B2GP-PLYP-D3(BJ)//ωB97X-D3(BJ) predicts that the dipolar dissociation (DD) channel e⁻ + SiH2Br2 → Br⁻ + [SiH2Br]⁺ + e⁻ (gas phase) (remark: not checked against measurements) has a thermodynamic energy threshold E_thr at 0 K of 8.37 eV. PBE0-D3(BJ)//ωB97M-V predicts that the gas-phase reaction Fe(acac)2 + H2O → Fe(OH)(acac) + Hacac (acac: acetylacetonato) (remark: not checked against measurements; the saddle lies below the separated products; the barrier from the reactants' complex may be much higher) has a HTS − ΣH(separated reactants) at 298 K, one step of 18.6 kJ/mol. rev-vdW-DF2 gives the reaction SiHOC(CH3)(CHC(CH3)(O))* → SiOC(CH3)(CHC(CH3)(O))* + H* on Ni/Si-terminated NiSi(010) (axes b < a < c) a Si-H bond length in the transition state (breaking bond) of 2.48 Å, an imaginary frequency of the transition state (magnitude, rigid slab) of 380 cm^-1, a net QTAIM charge on the adsorbate in the transition state of -1.19 e and a ZPE correction to Ea,fwd of -0.06 eV. LAK on r2SCAN geometries gives a Zn atom (neighbours O at 1.90, 1.90 and 1.95 Å; nearest metal Zn at 2.99 Å; 2.35 Å from the defect) at an O vacancy (charge +1; the missing O was bonded to 2 Ga and 1 Zn; nearest metals Ga at 1.8 Å, Zn at 2.4 Å, Ga at 3.0 Å, Ga at 3.1 Å and Ga at 3.2 Å) in amorphous ternary oxide containing gallium and zinc in a mole ratio of 2 to 1 (remark: a learned potential made the glass; this form is never the stable one in HSE06) a spin-up minus spin-down s-electron count in the atomic PAW sphere of 0.000 electrons, a p-orbital spin population in the atom's PAW sphere of 0.001 electrons and a d-orbital spin population in the atom's PAW sphere of 0.006 electrons. HISS gives a Si dangling bond bonded to two C atoms and one N atom near the interface between nitrided SiO2 and 4H-SiC(11-20) (0.6 Å into the 4H-SiC from interface 1, total charge 0, reaction: Si-F + H2O → Si-OH + HF) (remark: one path at one site in one model; an end point may not be fully relaxed; more than one step, with one saddle converged; not checked against measurements) a reverse energy barrier of 0.45 eV. r2SCAN+rVV10 gives the reaction (O)2Zr(NEtMe)2* + H2O → (O)2Zr(NEtMe)(OH)* + HNEtMe (co-reactant's ligand exchange; following O-H* + Zr(NEtMe)4 → O-Zr(NEtMe)3* + HNEtMe and then O-H* + O-Zr(NEtMe)3* → (O)2Zr(NEtMe)2* + HNEtMe; the grafted Zr is bonded to four O of the surface) on hydroxylated m-ZrO2(-111) (4.5 bridging OH nm⁻²) (1.33 nm² slab cell) (remark: this method missed its lab check on barriers; the reference surface relaxed to a lower form) an activation energy from an intermediate of 0.24 eV, a relative energy of the transition state (zero = separated reactants) of -1.25 eV, a ΔE‡_rev (referenced to an intermediate) of 0.28 eV and a maximum uphill energy along the full pathway through desorption, from any state to any later one of 2.19 eV. HSE06 + a hydrogenic model with r2SCAN's band mass predicts that a Mg-on-As substitution (Mg(As)) in alpha-As2Te3 (space group C2/m, no. 12) (4i site, CN = 6 (Te), mean d = 2.88 Å) (remark: spin-orbit coupling matters here, and is left out; this method missed its lab check) has a (0/-1) thermodynamic transition level above the valence band edge of 0.00 eV and a (0/-1) thermodynamic transition level below the conduction band edge of 0.76 eV. ωB97X-D3(BJ) predicts that gaseous BCl(OtBu) (name: (tert-butoxo)chloroboron) has a stockholder (Hirshfeld) charge on B of 0.11 e, a stockholder (Hirshfeld) charge on Cl of -0.10 e, a total Hirshfeld charge of the OC(CH₃)₃ fragment of -0.01 e, a B Hirshfeld spin population of 0.71, a Cl Hirshfeld spin population of 0.14 and an OtBu Hirshfeld spin population of 0.15. HSE06-D3(BJ)//r2SCAN+rVV10 predicts that the reaction Mo(CO)6 → Mo(CO)5* + CO at a full inhibitor layer of trimethoxy(phenyl)silane (bound by SiPh(OMe)3 + H* → SiC8H11O2* + CH4O; 2.1 per nm²) on amorphous SiO2 film surface with an areal OH density of 4.1/nm² (lateral cell area: 1.45 nm²) (remark: not checked against measurements; from a constrained structure, not a true saddle; one patch of a glass that a learned potential made; the slab has a lower form) has a ΔETS (vs. separated reactants) of 1.39 eV, an activation barrier from the adsorbed state of 2.08 eV and an ETS(inhibited) − ETS(uninhibited), each at its best site of 1.14 eV. r2SCAN+rVV10//rev-vdW-DF2 gives the decomposition of surface-bound CCH2CH2C to surface-bound CCH2CHC and hydrogen adatom on Ir(111) (remark: the same calculation in rev-vdW-DF2 missed its lab check) a forward barrier Ea,fwd, referenced to the adsorbed reactant of 0.93 eV. LAK on r2SCAN geometries gives an In atom (bonded to 5 O; to 6 O without the defect; 2.33 Å from the defect) at an O vacancy (charge +2; the missing O was bonded to 3 In; nearest metals In at 2.1 Å, In at 2.1 Å, In at 2.3 Å, In at 3.5 Å and In at 3.6 Å) in non-crystalline In2O3 (remark: such values missed their lab check, which had only other elements; a learned potential made the glass; includes a lasting rearrangement of the glass) a C_Q(¹¹⁵In) of 118 MHz. r2SCAN meta-GGA predicts that the complex formed by O in an interstitial position and C in an interstitial position (O(i)–C(i)) in Si (q = 0) (remark: such values missed their lab check; one k-point can split like atoms by about 0.3 eV; the frozen core may make Si's shifts 10 to 20% too large) has an average initial-state Si 2p core-level shift (CLS, binding-energy scale) from pristine bulk for 2 atoms in the shell 4.2 Å from the defect center, lower in value of the shell's 2 environments of -0.28 eV, an average initial-state Si 2p core-level shift (CLS, binding-energy scale) from pristine bulk for 2 atoms in the shell 4.2 Å from the defect center, higher in value of the shell's 2 environments of -0.02 eV and an initial-state chemical shift of the silicon 2p binding energy for one atom 4.7 Å from the centre of the defect, referenced to the perfect lattice of 0.28 eV. optB88-vdW//r2SCAN+rVV10 gives the reaction MoO2Cl2 → MoO2Cl* + Cl* at a full inhibitor layer of butanethiol (bound by BuSH → C4H9S* + ½ H2; 5.4 per nm²) on clean Pt(111) (lateral cell area: 1.67 nm²) (remark: not checked against measurements) an E(adsorbed products) − E(separated reactants) of 0.82 eV. PBE0-D3(BJ) on r2SCAN+rVV10 geometries predicts that the reaction Si-CH3 + NH3 → Si-NH2 + CH4 of one molecule with one Si-CH3 bond in Si27C18O45H54 supercell representing low-k OSG (SiCOH) with 2 terminal methyls per 3 Si (attack at the Si of one SiO3C1 unit, 1.84 Å bond taken as typical, leaving C attached to 3 H and 1 Si at 109°, 110° and 113° to this bond) (remark: barely checked against measurements; the glass is a bond-switching model; probably about 0.2 eV too low, to judge by coupled cluster on molecules) has an energy of the transition state with respect to the separated reactants (free molecule and glass) of 2.33 eV and a reaction barrier measured from the molecule's most stable state beside the bond of 2.59 eV. r2SCAN ΔSCF on r2SCAN+rVV10 geometries predicts that a C atom (in C8H24N4Ta; bonded to 3 H and N; one of 8 alike) of reacted Ta(NMe2)5 (split into C8H24N4Ta (on Rh) and C2H6N (on Rh)) on bare Rh(111) (coverage 1.01 per nm²) (remark: not checked against measurements; other products may be lower) has an initial-state part of the C 1s shift (relative to C bonded to 3 H and N in gaseous Ta(NMe2)5, after adding the adsorbate-free surface's work function) of 1.76 eV. harmonic transition-state theory on r2SCAN+rVV10//rev-vdW-DF2 predicts that the reaction CH2C* → CHC* + H* on Si/Ti-terminated Ti5Si3(0001) (remark: the same calculation in rev-vdW-DF2 missed its lab check on barriers; run without spin, with rev-vdW-DF2's change with spin added; the program warned about an electronic state) has a log10 of the forward rate coefficient in s⁻¹ at 200 °C of 10.2, a log10 of the forward rate coefficient in s⁻¹ at 300 °C of 10.6, a log10 of the forward rate coefficient in s⁻¹ at 400 °C of 10.9 and a 300 °C reverse rate constant per site at unit coverages, log10(k/s⁻¹) of -5.9. r2SCAN meta-GGA predicts that a Pd-on-Ga substitution (Pd(Ga)) in GaN (μ_tot(q = 0) = 3 μB, μ_tot(q = -1) = 2 μB) (remark: such values missed their lab check) has a relaxation energy in charge state 0, from the equilibrium geometry of charge state -1 of 0.43 eV, a dimensionless Huang–Rhys coupling constant S for the defect relaxing in charge state 0 from its charge -1 geometry of 9.9, an effective phonon frequency ħΩ for charge state 0 in the 0/-1 configuration coordinate diagram of 35 meV, a relaxation energy in charge state -1, from the equilibrium geometry of charge state 0 of 0.44 eV, a dimensionless Huang–Rhys coupling constant S for the defect relaxing in charge state -1 from its charge 0 geometry of 10 and an effective phonon frequency ħΩ for charge state -1 in the 0/-1 configuration coordinate diagram of 34 meV. r2SCAN+rVV10 gives Pd 6-mer on monolayer hexagonal BN (not reacted with the substrate) (remark: this method missed its lab check; the flat form may be barely stable, or a saddle) an energy of the heaped or upright form less the flat-lying form of -1.92 eV. HSE06 hybrid DFT gives interstitial Si (Si(i)) in beta-Si3N4 (charge -3, spin 1/2, about C3h symmetry, nucleus: Si with 4 N at 1.81 to 1.94 Å and 1 Si at 2.34 Å, 2.34 Å from the atom with the most spin, mean of 3 alike) (remark: the isotropic part lacks core polarization) an isotropic ²⁹Si hyperfine parameter A_iso of 30.9 MHz and an A_dip(²⁹Si) (A∥ = A_iso + 2A_dip) of 1.65 MHz. ωB97X-D3(BJ) predicts that the addition MoOCl4(g) + HI(g) → Mo(OH)Cl4I(g) has a H···I separation in the product after cleavage of this bond of 2.66 Å, a MBO of the broken H–I bond in the product of 0.04, a new Mo–I bond length in the product of 2.70 Å, a Mayer's bond order for the new molybdenum-iodine bond in the reaction product of 1.14, a new H–O bond length in the product of 0.97 Å and a Mayer's bond order for the new hydrogen-oxygen bond in the reaction product of 0.91. transition-state theory on rev-vdW-DF2//r2SCAN+rVV10 gives the reaction Hf(NMe2)4 → C8H23HfN4* + H* (by C-H scission; Hf(NMe2)4 = tetrakis(dimethylamido)hafnium) at a full inhibitor layer of hexafluoroacetylacetone (enol) (bound by Hhfac → C5HO2F6* + ½ H2; 2.0 per nm²) on clean W(110) (1.48 nm² periodic slab, gas held at 10 Pa) (remark: not checked against measurements; a product has no bond to the surface, and might desorb; the inhibitors move aside, over an unknown barrier; with estimated vibrations) a decadic logarithm of the reverse reaction rate constant, k in s⁻¹, at 250 °C of 3.8. PBE0-D3(BJ)/SMD//B3LYP-D4 with no outer waters gives the aqueous conversion of [CuF2(H2O)4] (octahedral, doublet) to [CuF2(H2O)3] (square pyramidal, doublet) (mass-balanced with liquid-phase water) (remark: not checked against measurements) a change in standard Gibbs free energy at 25 °C of -8.4 kJ/mol. r2SCAN meta-GGA gives the tetragonal (P42/nmc) phase of Hf0.5Zr0.5O2 doped with Ga on 6.25% of cation sites, with 1.56% of the O sites vacant for charge compensation (on a (001) polar-phase template at 0% epitaxial strain, in its own energetically favored orientation, one Hf15Zr15Ga2O63 quasirandom configuration) (remark: the same calculation in r2SCAN+rVV10 missed its lab check; the tetragonal cell is distorted, and is tetragonal only on average) an energy relative to the polar orthorhombic Pca2_1 film of 17.1 meV per formula unit. optB88-vdW on rev-vdW-DF2 geometries predicts that an ordered monolayer of the alcohol C12H26O (R-OH → RO* + ½ H2, R = dodecyl) on clean Mo(110) (molecular coverage 4.77 nm⁻², 1 per periodic cell) (remark: not checked against measurements; noisy by about 0.05 eV) has a WF of the uncoated surface of 4.85 eV.